## NbVZn4Ga2 [P4/mmm]
DFT-r2SCAN results
volume: 14.3 Å³ per atom

## MnGaO3 [Pmma]
DFT-r2SCAN results
calculated band gap: 1.84 eV

## YTh2As2Se [Immm], spin-orbit: if heavy
the bands' velocities (r2SCAN, with PBEsol's spin-orbit correction) results
plasma energy in r2SCAN, with any correction for spin-orbit coupling: 4.80 eV

## Sr2RuC18H18Br6 [P-1]
r2SCAN+rVV10 results
density: 3.02 g/cm³
energy above competing phases: 99 meV/atom
cohesive energy: 4.83 eV/atom

## TaMoCN [Pmm2]
DFT-r2SCAN results
bulk modulus: 357 GPa

## CoNi4Zn2Si8 [C2/m]
DFT-r2SCAN results
density: 5.49 g/cm³
energy above competing phases: 28 meV/atom
cohesive energy: 4.60 eV/atom
states at Fermi level: 0.30 per eV per atom

## diphosphorus trisulfide (P2S3) [P21/c], scheme: MBD, parts: layers
HSE06+TS (on r2SCAN+rVV10's structures) results
exfoliation energy in HSE06+TS: 12.9 meV/Å²

## MgIn4ON4 [Cmc21]
r2SCAN+rVV10 results
net magnetic moment: 0.00 μB per atom

## Ca7ZrIrZn [Cmcm], wavelength: 633, thickness: 10
DFT-r2SCAN results
least plasma energy over polarisations: 1.22 eV
ratio of the second-greatest to the greatest of the three principal plasma energies: 0.84
reflectance at 633 nm: 63 %
plasmonic quality −ε1/ε2 at 633 nm: 0.96
lightness L*: 81
redness a*: -3

## Ti2Ag5C [P-3m1], spin-orbit: if heavy
phonons alone in r2SCAN, at 300 K results
phonon-limited resistivity at 300 K in r2SCAN, with any correction for spin-orbit coupling: 16.61 μΩ cm
mean free path of electrons at 300 K in r2SCAN, with any correction for spin-orbit coupling: 11.7 nm

## cristobalite-type boron arsenate, temperature: 300, mass of: As, mass: 31.0
Boltzmann equation in the hybrid HSE06, with As's mass set to 31 results
share of the lattice thermal conductivity that is tunnelling between modes at 300 K by the Boltzmann equation in HSE06, with one element's mass changed: 0.31 %
share of the heat-carrying phonons' scattering that is by four-phonon collisions at 300 K by the Boltzmann equation in HSE06, with one element's mass changed: 14.2 %
free path beyond which half of the heat is carried at 300 K by the Boltzmann equation in HSE06, with one element's mass changed: 56.5 nm
lattice thermal conductivity along a at 300 K by the Boltzmann equation in HSE06, with one element's mass changed: 43.43 W/(m K)
lattice thermal conductivity along b at 300 K by the Boltzmann equation in HSE06, with one element's mass changed: 43.43 W/(m K)
lattice thermal conductivity along c at 300 K by the Boltzmann equation in HSE06, with one element's mass changed: 35.43 W/(m K)

## ScTiNbB6 [P63/mmc]
DFT-r2SCAN results
phonon-limited resistivity at 300 K along the best direction in r2SCAN: 7.21 μΩ cm

## FeTiN2 [R-3m]
DFT-r2SCAN results
largest atomic moment: 3.50 μB
magnetisation: 0.00 T
size of the spin polarisation at Fermi level: 0.00 %
lead of parallel spins over the best other order: -38 meV per magnetic atom

## half-Heusler LuPdSb [F-43m], temperature: 300, bands: hse06, carriers: holes, doping: 19
perturbation theory (r2SCAN) results
electronic permittivity, as AMSET was given it: 16.5

## Ti2TaMoC4 [P2/m]
DFT-PBEsol results
formation energy: -0.68 eV per atom

## Lu2Co3Ga9 [Cmcm]
DFT-r2SCAN results
Fermi velocity: 3.98 10⁵ m/s

## Sc2O [Fd-3m]
DFT-PBEsol results
net magnetic moment: 0.00 μB per atom

## Pb2FeRuO6 [I4mm]
DFT-HSE06 results
formation energy: -1.17 eV per atom

## YSnS2 [R-3m]
r2SCAN+rVV10 results
shear modulus: 17 GPa
Young's modulus: 45 GPa

## Sb8Se3 [R-3m], (01-15)-oriented surface
r2SCAN+D4 results
surface energy: 0.43 J/m²

## zincblende zinc polonide
DFT-r2SCAN results
shear modulus: 20 GPa
Young's modulus: 51 GPa

## FeRhO3 [C2/m]
r2SCAN+U results
shear modulus: 53 GPa
Young's modulus: 144 GPa

## GeTe3 [P3m1]
DFT-r2SCAN results
volume: 31.0 Å³ per atom

## c-Zr3N4 [I-43d], carriers: holes
PBEsol, with HSE06's band energies results
hole mobility from full matrix elements, along the best axis: 160 cm²/(V s)
weighted hole mobility, the mobility times the density-of-states mass to the power 3/2: 210 cm²/(V s)
momentum relaxation time of holes: 74 fs
size of the Seebeck coefficient with 10¹⁸ holes per cm³, by that model: 470 μV/K
acoustic phonons' share of the holes' resistance, to the nearest 5%: 15 %
holes' density-of-states mass on HSE06's bands: 1.19 mₑ